First-principles data

Si dangling bond backed by two O and one Si near the SiO<sub>2</sub>/Si(110) interface, 1.4 Å into the amorphous SiO2 from interface 1, total charge 0, reaction: Si-H + H2O → Si-OH + H2 by r2SCAN + harmonic transition-state theory (remark: one path at one site in one model; only H's modes are counted; no tunnelling; not checked against measurements) -> deuterium kinetic isotope effect (k<sub>H</sub>/k<sub>D</sub>) on the forward rate constant at 125 °C 4.5, deuterium kinetic isotope effect (k<sub>H</sub>/k<sub>D</sub>) on the forward rate constant at 400 °C 2.6
host-network oxygen near the interface of a-InGa<sub>3</sub>Zn<sub>2</sub>O<sub>8</sub> covered by a-Al<sub>2</sub>O<sub>3</sub>, 1.9 Å into the amorphous Al2O3 from interface 2, total charge +1, reaction: O-H → H on another O, sought towards the channel's middle by r2SCAN + harmonic transition-state theory (remark: one path at one site in one model; only H's modes are counted; no tunnelling; not checked against measurements) -> deuterium kinetic isotope effect (k<sub>H</sub>/k<sub>D</sub>) on the forward rate constant at 125 °C 3.7, deuterium kinetic isotope effect (k<sub>H</sub>/k<sub>D</sub>) on the forward rate constant at 400 °C 2.4
Si DB backed by three Si atoms near the Si(001)/Al<sub>2</sub>O<sub>3</sub> interface, 0.5 Å into the Si from interface 2, the lower (001) face of Si against Al2O3, total charge 0, reaction: Si• + H2 → Si-H + H by r2SCAN + harmonic transition-state theory (remark: one path at one site in one model; the released atom ends up bonded, not free; only H's modes are counted; no tunnelling; the same calculation in HSE06 missed its lab check) -> deuterium kinetic isotope effect (k<sub>H</sub>/k<sub>D</sub>) on the forward rate constant at 125 °C 5.0, deuterium kinetic isotope effect (k<sub>H</sub>/k<sub>D</sub>) on the forward rate constant at 400 °C 2.9, deuterium kinetic isotope effect (k<sub>H</sub>/k<sub>D</sub>) for the backward reaction at 125 °C 3.6, deuterium kinetic isotope effect (k<sub>H</sub>/k<sub>D</sub>) for the backward reaction at 400 °C 2.1
As• defect bonded to one each of Al, Ga and In near the Al<sub>2</sub>O<sub>3</sub>/In<sub>0.5</sub>Ga<sub>0.5</sub>As(001) (As-terminated) interface, 1.1 Å into the In0.5Ga0.5As from interface 1, the upper As-terminated (001) face of In0.5Ga0.5As against Al2O3, total charge +1, reaction: As-H + H in a bond of the channel → bare As + H2 by r2SCAN + harmonic transition-state theory (remark: one path at one site in one model; the bonds that change differ from those named; only H's modes are counted; no tunnelling; not checked against measurements) -> deuterium kinetic isotope effect (k<sub>H</sub>/k<sub>D</sub>) on the forward rate constant at 125 °C 2.4, deuterium kinetic isotope effect (k<sub>H</sub>/k<sub>D</sub>) on the forward rate constant at 400 °C 1.8, deuterium kinetic isotope effect (k<sub>H</sub>/k<sub>D</sub>) for the backward reaction at 125 °C 2.9, deuterium kinetic isotope effect (k<sub>H</sub>/k<sub>D</sub>) for the backward reaction at 400 °C 2.3
an N vacancy near the interface of Si3N4 on the polar faces of GaN, 6.0 Å into the GaN from interface 2, the N face, (000-1), of GaN against Si3N4, total charge +2, reaction: H in the N vacancy → the vacancy + H on a nearby anion by r2SCAN + harmonic transition-state theory (remark: one path at one site in one model; only H's modes are counted; no tunnelling; not checked against measurements) -> deuterium kinetic isotope effect (k<sub>H</sub>/k<sub>D</sub>) on the forward rate constant at 125 °C 1.2, deuterium kinetic isotope effect (k<sub>H</sub>/k<sub>D</sub>) on the forward rate constant at 400 °C 1.3
a-Al<sub>2</sub>O<sub>3</sub>/a-InGaZnO<sub>4</sub> interface with a nearby oxygen vacancy, 6.4 Å into the amorphous InGaZnO4 from interface 1, total charge 0, reaction: the O vacancy + H2 → 2 H on its cations by r2SCAN + harmonic transition-state theory (remark: one path at one site in one model; an end point may not be fully relaxed; more than one step, with one saddle converged; only H's modes are counted, with one too many at the saddle; no tunnelling; not checked against measurements) -> deuterium kinetic isotope effect (k<sub>H</sub>/k<sub>D</sub>) on the forward rate constant at 125 °C 2.8, deuterium kinetic isotope effect (k<sub>H</sub>/k<sub>D</sub>) on the forward rate constant at 400 °C 1.9
regular Al-O bond near the interface of amorphous Al<sub>2</sub>O<sub>3</sub> on bixbyite In<sub>2</sub>O<sub>3</sub>(001), 2.8 Å into the amorphous Al2O3 from interface 1, total charge 0, reaction: Al-O + H2 → Al-H + H-O by r2SCAN + harmonic transition-state theory (remark: one path at one site in one model; the bonds that change differ from those named; only H's modes are counted; no tunnelling; not checked against measurements) -> deuterium kinetic isotope effect (k<sub>H</sub>/k<sub>D</sub>) on the forward rate constant at 125 °C 2.9, deuterium kinetic isotope effect (k<sub>H</sub>/k<sub>D</sub>) on the forward rate constant at 400 °C 2.3, deuterium kinetic isotope effect (k<sub>H</sub>/k<sub>D</sub>) for the backward reaction at 125 °C 3.9, deuterium kinetic isotope effect (k<sub>H</sub>/k<sub>D</sub>) for the backward reaction at 400 °C 2.4
an O vacancy near the interface of amorphous HfO2 on amorphous In2O3, 2.6 Å into the amorphous In2O3 from interface 2, total charge +1, reaction: H in the O vacancy → the vacancy + H on a nearby anion by r2SCAN + harmonic transition-state theory (remark: one path at one site in one model; may include a change elsewhere in the stack; only H's modes are counted; no tunnelling; not checked against measurements) -> deuterium kinetic isotope effect (k<sub>H</sub>/k<sub>D</sub>) on the forward rate constant at 125 °C 2.1, deuterium kinetic isotope effect (k<sub>H</sub>/k<sub>D</sub>) on the forward rate constant at 400 °C 1.6
normal In-O bond near the amorphous SiO<sub>2</sub>/amorphous InGaZnO<sub>4</sub> interface (model 2), 0.4 Å into the amorphous SiO2 from interface 1, total charge 0, reaction: In-O + H2O → In-OH + H-O by r2SCAN + harmonic transition-state theory (remark: one path at one site in one model; the bonds that change differ from those named; an end point may not be fully relaxed; the start differs between HSE06 and r2SCAN; only H's modes are counted, with one too many at the saddle; no tunnelling; not checked against measurements) -> deuterium kinetic isotope effect (k<sub>H</sub>/k<sub>D</sub>) on the forward rate constant at 125 °C 1.2, deuterium kinetic isotope effect (k<sub>H</sub>/k<sub>D</sub>) on the forward rate constant at 400 °C 1.1
Ge dangling bond backed by two Si and one Ge near the interface of SiO<sub>2</sub> on relaxed Si<sub>0.75</sub>Ge<sub>0.25</sub>(001), 0.9 Å into the Si0.75Ge0.25 from interface 1, total charge +1, reaction: Ge-H + H on an anion → bare Ge + H2 by r2SCAN + harmonic transition-state theory (remark: one path at one site in one model; the reactants have a lower arrangement; only H's modes are counted; no tunnelling; the same calculation in HSE06 missed its lab check) -> deuterium kinetic isotope effect (k<sub>H</sub>/k<sub>D</sub>) on the forward rate constant at 125 °C 3.3, deuterium kinetic isotope effect (k<sub>H</sub>/k<sub>D</sub>) on the forward rate constant at 400 °C 2.2
Si DB with three O nearest neighbours near the interface of SiO<sub>2</sub>/4H-SiC, polar faces, 4.6 Å into the amorphous SiO2 from interface 1, the Si face, (0001), of 4H-SiC against SiO2, total charge 0, reaction: Si-F + H2O → Si-OH + HF by r2SCAN + harmonic transition-state theory (remark: one path at one site in one model; a higher saddle may be missing; only H's modes are counted, with one too many at the saddle; no tunnelling; not checked against measurements) -> deuterium kinetic isotope effect (k<sub>H</sub>/k<sub>D</sub>) on the forward rate constant at 125 °C 1.0, deuterium kinetic isotope effect (k<sub>H</sub>/k<sub>D</sub>) on the forward rate constant at 400 °C 1.0, deuterium kinetic isotope effect (k<sub>H</sub>/k<sub>D</sub>) for the backward reaction at 125 °C 0.8, deuterium kinetic isotope effect (k<sub>H</sub>/k<sub>D</sub>) for the backward reaction at 400 °C 0.9
•N≡Ga3 center near the interface of Al<sub>2</sub>O<sub>3</sub> on GaN(0001), 1.1 Å into the GaN from interface 2, the N face, (000-1), of GaN against Al2O3, total charge 0, reaction: N-H + H′2 → N-H′ + HH′ by r2SCAN + harmonic transition-state theory (remark: one path at one site in one model; only H's modes are counted; no tunnelling; not checked against measurements) -> deuterium kinetic isotope effect (k<sub>H</sub>/k<sub>D</sub>) on the forward rate constant at 125 °C 2.8, deuterium kinetic isotope effect (k<sub>H</sub>/k<sub>D</sub>) on the forward rate constant at 400 °C 2.4, deuterium kinetic isotope effect (k<sub>H</sub>/k<sub>D</sub>) for the backward reaction at 125 °C 2.8, deuterium kinetic isotope effect (k<sub>H</sub>/k<sub>D</sub>) for the backward reaction at 400 °C 2.4
V_S near the interface of amorphous SiO<sub>2</sub> deposited on monolayer MoS<sub>2</sub>, 1.5 Å into the monolayer MoS2 from interface 1, total charge +1, reaction: H in the S vacancy → the vacancy + H on a nearby anion by r2SCAN+rVV10 + harmonic transition-state theory (remark: one path at one site in one model; may include a change elsewhere in the stack; only H's modes are counted; no tunnelling; not checked against measurements) -> deuterium kinetic isotope effect (k<sub>H</sub>/k<sub>D</sub>) on the forward rate constant at 125 °C 1.0, deuterium kinetic isotope effect (k<sub>H</sub>/k<sub>D</sub>) on the forward rate constant at 400 °C 1.1, deuterium kinetic isotope effect (k<sub>H</sub>/k<sub>D</sub>) for the backward reaction at 125 °C 2.8, deuterium kinetic isotope effect (k<sub>H</sub>/k<sub>D</sub>) for the backward reaction at 400 °C 1.9
Si dangling bond with mixed Ge/O/Si backbonding near the interface of a HfO<sub>2</sub>/SiO<sub>2</sub> stack on Si<sub>0.75</sub>Ge<sub>0.25</sub>(001) pseudomorphic to Si, 0.6 Å into the Si0.75Ge0.25 from interface 1, the upper (001) face of Si0.75Ge0.25 against SiO2, total charge +1, reaction: Si-H + H in a bond of the channel → bare Si + H2 by r2SCAN + harmonic transition-state theory (remark: one path at one site in one model; only H's modes are counted; no tunnelling; the same calculation in HSE06 missed its lab check) -> deuterium kinetic isotope effect (k<sub>H</sub>/k<sub>D</sub>) on the forward rate constant at 125 °C 2.5, deuterium kinetic isotope effect (k<sub>H</sub>/k<sub>D</sub>) on the forward rate constant at 400 °C 1.8, deuterium kinetic isotope effect (k<sub>H</sub>/k<sub>D</sub>) for the backward reaction at 125 °C 2.3, deuterium kinetic isotope effect (k<sub>H</sub>/k<sub>D</sub>) for the backward reaction at 400 °C 2.1
missing O atom near the interface of an Al<sub>2</sub>O<sub>3</sub> film on Al<sub>0.25</sub>Ga<sub>0.75</sub>N(0001), 1.1 Å into the amorphous Al2O3 from interface 2, the N face, (000-1), of Al0.25Ga0.75N against Al2O3, total charge +1, reaction: H in the O vacancy → the vacancy + H on a nearby anion by r2SCAN + harmonic transition-state theory (remark: one path at one site in one model; only H's modes are counted; no tunnelling; not checked against measurements) -> deuterium kinetic isotope effect (k<sub>H</sub>/k<sub>D</sub>) on the forward rate constant at 125 °C 2.1, deuterium kinetic isotope effect (k<sub>H</sub>/k<sub>D</sub>) on the forward rate constant at 400 °C 1.7
a regular Ga-O bond near the interface of Al2O3 on Ga-terminated GaAs(001), 0.6 Å into the amorphous Al2O3 from interface 1, the upper cation-terminated (001) face of GaAs against Al2O3, total charge 0, reaction: Ga-O + H2 → Ga-H + H-O by r2SCAN + harmonic transition-state theory (remark: one path at one site in one model; only H's modes are counted; no tunnelling; not checked against measurements) -> deuterium kinetic isotope effect (k<sub>H</sub>/k<sub>D</sub>) on the forward rate constant at 125 °C 1.7, deuterium kinetic isotope effect (k<sub>H</sub>/k<sub>D</sub>) on the forward rate constant at 400 °C 1.8, deuterium kinetic isotope effect (k<sub>H</sub>/k<sub>D</sub>) for the backward reaction at 125 °C 2.6, deuterium kinetic isotope effect (k<sub>H</sub>/k<sub>D</sub>) for the backward reaction at 400 °C 1.9
host-network oxygen near the interface of a-InGa<sub>3</sub>Zn<sub>2</sub>O<sub>8</sub> covered by a-HfO<sub>2</sub>, 1.7 Å into the amorphous InGa3Zn2O8 from interface 2, total charge +1, reaction: O-H → H on another O, sought towards the channel's middle by r2SCAN + harmonic transition-state theory (remark: one path at one site in one model; only H's modes are counted, with one too many at the saddle; no tunnelling; not checked against measurements) -> deuterium kinetic isotope effect (k<sub>H</sub>/k<sub>D</sub>) on the forward rate constant at 125 °C 1.9, deuterium kinetic isotope effect (k<sub>H</sub>/k<sub>D</sub>) on the forward rate constant at 400 °C 1.4, deuterium kinetic isotope effect (k<sub>H</sub>/k<sub>D</sub>) for the backward reaction at 125 °C 2.0, deuterium kinetic isotope effect (k<sub>H</sub>/k<sub>D</sub>) for the backward reaction at 400 °C 1.5
an O vacancy near the interface of amorphous Hf0.5Zr0.5O2 on amorphous SiO2, 1.2 Å into the amorphous Hf0.5Zr0.5O2 from interface 1, total charge +1, reaction: H in the O vacancy → the vacancy + H on a nearby anion by r2SCAN + harmonic transition-state theory (remark: one path at one site in one model; only H's modes are counted; no tunnelling; not checked against measurements) -> deuterium kinetic isotope effect (k<sub>H</sub>/k<sub>D</sub>) on the forward rate constant at 125 °C 0.9, deuterium kinetic isotope effect (k<sub>H</sub>/k<sub>D</sub>) on the forward rate constant at 400 °C 1.1, deuterium kinetic isotope effect (k<sub>H</sub>/k<sub>D</sub>) for the backward reaction at 125 °C 2.1, deuterium kinetic isotope effect (k<sub>H</sub>/k<sub>D</sub>) for the backward reaction at 400 °C 1.7
Si<sub>4</sub>O<sub>5</sub>N<sub>2</sub> layer on Si(001), Si dangling bond (backed by three Si, a model of the Pb1 centre) near the interface, 1.0 Å into the Si from interface 2, total charge 0, reaction: Si-H + H2O → Si-OH + H2 by r2SCAN + harmonic transition-state theory (remark: one path at one site in one model; the bonds that change differ from those named; only H's modes are counted; no tunnelling; not checked against measurements) -> deuterium kinetic isotope effect (k<sub>H</sub>/k<sub>D</sub>) on the forward rate constant at 125 °C 4.2, deuterium kinetic isotope effect (k<sub>H</sub>/k<sub>D</sub>) on the forward rate constant at 400 °C 2.5
regular Si-O bond near the interface of monoclinic HfO2(001) on amorphous SiO2, 0.6 Å into the amorphous SiO2 from interface 1, total charge 0, reaction: Si-O + H2O → Si-OH + H-O by r2SCAN + harmonic transition-state theory (remark: one path at one site in one model; the bonds that change differ from those named; only H's modes are counted; no tunnelling; not checked against measurements) -> deuterium kinetic isotope effect (k<sub>H</sub>/k<sub>D</sub>) on the forward rate constant at 125 °C 3.9, deuterium kinetic isotope effect (k<sub>H</sub>/k<sub>D</sub>) on the forward rate constant at 400 °C 2.5, deuterium kinetic isotope effect (k<sub>H</sub>/k<sub>D</sub>) for the backward reaction at 125 °C 3.0, deuterium kinetic isotope effect (k<sub>H</sub>/k<sub>D</sub>) for the backward reaction at 400 °C 2.1
a-Al<sub>2</sub>O<sub>3</sub>/a-InGaZn<sub>4</sub>O<sub>7</sub> interface with a nearby oxygen vacancy, 2.1 Å into the amorphous Al2O3 from interface 2, total charge +2, reaction: H in the O vacancy + H on a nearby anion → the vacancy + H2 by r2SCAN + harmonic transition-state theory (remark: one path at one site in one model; only H's modes are counted; no tunnelling; not checked against measurements) -> deuterium kinetic isotope effect (k<sub>H</sub>/k<sub>D</sub>) on the forward rate constant at 125 °C 3.0, deuterium kinetic isotope effect (k<sub>H</sub>/k<sub>D</sub>) on the forward rate constant at 400 °C 2.1
an O vacancy near the interface of HfO2/SiO2 on Si(001), 4.5 Å into the amorphous HfO2 from interface 2, the first interface of SiO2 with HfO2, total charge +1, reaction: H in the O vacancy → the vacancy + H on a nearby anion by r2SCAN + harmonic transition-state theory (remark: one path at one site in one model; only H's modes are counted; no tunnelling; not checked against measurements) -> deuterium kinetic isotope effect (k<sub>H</sub>/k<sub>D</sub>) on the forward rate constant at 125 °C 2.1, deuterium kinetic isotope effect (k<sub>H</sub>/k<sub>D</sub>) on the forward rate constant at 400 °C 1.7, deuterium kinetic isotope effect (k<sub>H</sub>/k<sub>D</sub>) for the backward reaction at 125 °C 4.2, deuterium kinetic isotope effect (k<sub>H</sub>/k<sub>D</sub>) for the backward reaction at 400 °C 2.5
SiO<sub>2</sub>/Si<sub>0.5</sub>Ge<sub>0.5</sub>(001) strained to Si, Si dangling bond (backed by two Si and one Ge, a model of the Pb1 centre) near the interface, 1.0 Å into the Si0.5Ge0.5 from interface 1, total charge +1, reaction: Si-H + H in a bond of the channel → bare Si + H2 by r2SCAN + harmonic transition-state theory (remark: one path at one site in one model; the reactants have a lower arrangement; only H's modes are counted; no tunnelling; the same calculation in HSE06 missed its lab check) -> deuterium kinetic isotope effect (k<sub>H</sub>/k<sub>D</sub>) on the forward rate constant at 125 °C 2.0, deuterium kinetic isotope effect (k<sub>H</sub>/k<sub>D</sub>) on the forward rate constant at 400 °C 1.7
a-Al<sub>2</sub>O<sub>3</sub>/a-In<sub>3</sub>GaZn<sub>2</sub>O<sub>8</sub> interface with a nearby oxygen vacancy, 1.3 Å into the amorphous In3GaZn2O8 from interface 1, total charge +2, reaction: H in the O vacancy + H on a nearby anion → the vacancy + H2 by r2SCAN + harmonic transition-state theory (remark: one path at one site in one model; only H's modes are counted; no tunnelling; not checked against measurements) -> deuterium kinetic isotope effect (k<sub>H</sub>/k<sub>D</sub>) on the forward rate constant at 125 °C 1.9, deuterium kinetic isotope effect (k<sub>H</sub>/k<sub>D</sub>) on the forward rate constant at 400 °C 1.5, deuterium kinetic isotope effect (k<sub>H</sub>/k<sub>D</sub>) for the backward reaction at 125 °C 1.8, deuterium kinetic isotope effect (k<sub>H</sub>/k<sub>D</sub>) for the backward reaction at 400 °C 1.8